Computed values

PBEsol run on AlGa3Si4O14 in P1 finished: harmonic mean of the directional hole effective masses = 3.668 m₀
PBEsol run on ZnHgV2O7 in C2, C2 order with 33% unlike pairs finished: harmonic mean of the directional hole effective masses = 2.195 m₀, median optical transition energy = 5.233 eV, energy measured from that of the C2 ordering with an unlike-pair fraction of 100% = 25.45 meV per atom
revTPSS run on CsLiZrF6 in P312, -3% biaxial strain in the (0001) plane finished: harmonic mean of the directional hole effective masses = 2.363 m₀
PBEsol run on KNaSr2Cl6 in R3, +2.25% uniaxial strain along [11-20], other dimensions held (remark: doubtful) finished: harmonic mean of the directional hole effective masses = 1.555 m₀
HLE16 run on pyrochlore Bi2Sn2O7, -1% biaxial strain in the (110) plane (remark: doubtful) finished: harmonic mean of the directional hole effective masses = 4.323 m₀
vdW-DF run on SrSnN2O8 in C2/m (remark: doubtful) finished: harmonic mean of the directional hole effective masses = 2.193 m₀
r2SCAN run on TiWO5 in C2/c finished: harmonic mean of the directional hole effective masses = 2.481 m₀
PBEsol run on pseudobrookite-type Sc2TiO5 finished: harmonic mean of the directional hole effective masses = 1.372 m₀